DFT results

Calculations on a surface Ti atom (bonded to 5 N, and to N of the adsorbate; 0.1 Å below the adsorbate-free surface's top heavy atom) beside intact adsorbed N2 on clean TiN(100) (coverage 0.86 per nm²) with PBEsol ΔSCF on r2SCAN+rVV10 geometries (remark: its lab check passed, but had no case like this; its calibration, in a metal, may not carry over) yield a core-level Ti 2p3/2 binding energy (from the Fermi level, calibrated to one measured line) of 454.70 eV.
Calculations on a surface Ti atom (bonded to 8 Si, and to Cl of the adsorbate; 0.1 Å above the adsorbate-free surface's top heavy atom; one of 2 alike) beside reacted Cl2 (split into 2 × Cl (on Ti)) on clean (001) face of TiSi<sub>2</sub> in the C54 structure (coverage 0.64 per nm²) with r2SCAN ΔSCF on r2SCAN+rVV10 geometries (remark: its lab check passed, but had no case like this; the thin slab distorts; the surface is metastable, as it has a lower form; its calibration, in a metal, may not carry over; other products may be lower) yield a core-level Ti 2p3/2 binding energy (from the Fermi level, calibrated to one measured line) of 454.30 eV.
Calculations on a Ti atom (in Cl3Ti; bonded to 3 Cl, and to 2 O of the surface) of the adsorbed product of the step O-H* + TiCl4 → O-TiCl3* + HCl on hydroxylated anatase TiO2(001), with 4.7 terminal OH per nm² (coverage 0.78 per nm²) with PBEsol ΔSCF on r2SCAN+rVV10 geometries (remark: its lab check passed, but had no case like this; the real surface's full reconstruction is left out; its calibration, in a metal, may not carry over; the product may have lower forms; less sure, as electrons probably drifted into a level that the hole pulls down; less sure for a transition metal in a compound) yield a core-level Ti 2p3/2 binding energy (from the vacuum level of the adsorbate-free surface, calibrated to one measured line) of 462.93 eV.
With LAK ΔSCF on r2SCAN geometries, we obtain for a Ti atom (bonded to 6 N at 2.08 to 2.14 Å; 4.4 Å into the electrode from the electrode's outer plane) in a stack of O-enriched TiN(001)/monoclinic HfO<sub>2</sub>(010)/TiN(001) heterostructure (O excess of 7.5 nm⁻²) (remark: atoms' shifts narrowly missed their lab check; one small model of the interface) a core-level Ti 2p3/2 binding energy (from the Fermi level, calibrated to one measured line) of 455.03 eV and a core-level Ti 2p binding-energy shift (relative to the mean line inside the electrode) of 0.01 eV.